Computed values

Sn2Ir2ZrHf [Pmn21] / DFT-LDA (remark: doubtful: it includes the strain energy of another functional's geometry) / mixing energy relative to HfIrSn and ZrIrSn in the Pnma structure: 0.321 meV/atom